{"compound": "hydroxylated anatase TiO2(001), with 4.7 terminal OH per nm²", "system": "Si atom (bonded to 3 O and C, and to O of the surface) of intact adsorbed Si(nPr)(OMe)3, coverage 0.78 per nm²", "method": "r²SCAN ΔSCF on r²SCAN+rVV10 geometries", "remark": "not checked against measurements; the real surface's full reconstruction is left out", "core-level Si 2p3/2 binding-energy shift (relative to Si bonded to 3 O and C in gaseous Si(nPr)(OMe)3) [eV]": 0.28, "initial-state part of the Si 2p3/2 shift (relative to Si bonded to 3 O and C in gaseous Si(nPr)(OMe)3) [eV]": 1.76, "final-state (screening) part of the Si 2p3/2 shift (relative to Si bonded to 3 O and C in gaseous Si(nPr)(OMe)3) [eV]": -1.48}
{"compound": "clean monoclinic ZrO2(-111) surface", "system": "Si atom (bonded to 4 H, and to O of the surface) of intact adsorbed SiH4, coverage 0.75 per nm²", "method": "HSE06 ΔSCF on r²SCAN+rVV10 geometries", "remark": "not checked against measurements; at best metastable, as a reacted form is lower", "core-level Si 2p3/2 binding-energy shift (relative to Si bonded to 4 H in gaseous SiH4) [eV]": -1.46}
{"compound": "bare GaN(10-10)", "system": "Si atom (bonded to 3 H and N) of intact adsorbed SiH3(NiPr2), coverage 1.01 per nm²", "method": "HSE06 ΔSCF on r²SCAN+rVV10 geometries", "remark": "not checked against measurements; at best metastable, as a reacted form is lower", "core-level Si 2p3/2 binding-energy shift (relative to Si bonded to 3 H and N in gaseous SiH3(NiPr2)) [eV]": 0.27}
{"compound": "clean GaAs(110) slab", "system": "Si atom (bonded to 4 O) of intact adsorbed Si(OEt)4, coverage 0.74 per nm²", "method": "r²SCAN ΔSCF on r²SCAN+rVV10 geometries", "remark": "not checked against measurements", "core-level Si 2p3/2 binding-energy shift (relative to Si bonded to 4 O in gaseous Si(OEt)4) [eV]": 0.82, "initial-state part of the Si 2p3/2 shift (relative to Si bonded to 4 O in gaseous Si(OEt)4) [eV]": 2.27, "final-state (screening) part of the Si 2p3/2 shift (relative to Si bonded to 4 O in gaseous Si(OEt)4) [eV]": -1.45}
{"compound": "adsorbate-free Ir (111) facet", "system": "Si atom (in C8H20N2Si; bonded to 2 N, and to 2 Ir of the surface) of reacted SiH2(NEt2)2 (split into C8H20N2Si (on Ir) and 2 × H (on Ir)), coverage 0.63 per nm²", "method": "PBEsol ΔSCF on r²SCAN+rVV10 geometries", "remark": "not checked against measurements; other products may be lower", "core-level Si 2p3/2 binding-energy shift (relative to Si bonded to 2 H and 2 N in gaseous SiH2(NEt2)2, after adding the adsorbate-free surface's work function) [eV]": -0.10}
{"compound": "Ru(0001) with 1 ML of H in fcc sites", "system": "Si atom (in a molecule with no bond to the surface; bonded to N and 3 C) of intact adsorbed SiMe3(NEt2), coverage 0.99 per nm²", "method": "r²SCAN ΔSCF on r²SCAN+rVV10 geometries", "remark": "not checked against measurements; at best metastable, as a reacted form is lower; the hole is probably overscreened in this small cell", "core-level Si 2p3/2 binding-energy shift (relative to Si bonded to N and 3 C in gaseous SiMe3(NEt2), after adding the adsorbate-free surface's work function) [eV]": -0.66, "final-state (screening) part of the Si 2p3/2 shift (relative to Si bonded to N and 3 C in gaseous SiMe3(NEt2), after adding the adsorbate-free surface's work function) [eV]": -1.21}
{"compound": "bare cubic TaN(100), distorted", "system": "Si atom (bonded to 2 H and 2 N, and to N of the surface) of intact adsorbed SiH2(NHtBu)2, coverage 0.65 per nm²", "method": "r²SCAN ΔSCF on r²SCAN+rVV10 geometries", "remark": "not checked against measurements; the thin slab distorts; the surface is metastable, as it has a lower form; the slab is probably too thin, so it may be 0.4 eV off", "core-level Si 2p3/2 binding-energy shift (relative to Si bonded to 2 H and 2 N in gaseous SiH2(NHtBu)2, after adding the adsorbate-free surface's work function) [eV]": -0.57, "initial-state part of the Si 2p3/2 shift (relative to Si bonded to 2 H and 2 N in gaseous SiH2(NHtBu)2, after adding the adsorbate-free surface's work function) [eV]": 2.12, "final-state (screening) part of the Si 2p3/2 shift (relative to Si bonded to 2 H and 2 N in gaseous SiH2(NHtBu)2, after adding the adsorbate-free surface's work function) [eV]": -2.69}
{"compound": "clean MgO(100) slab", "system": "Si atom (bonded to 2 H and 2 I, and to O of the surface) of intact adsorbed SiH2I2, coverage 0.71 per nm²", "method": "HSE06 ΔSCF on r²SCAN+rVV10 geometries", "remark": "not checked against measurements", "core-level Si 2p3/2 binding-energy shift (relative to Si bonded to 2 H and 2 I in gaseous SiH2I2) [eV]": -1.95}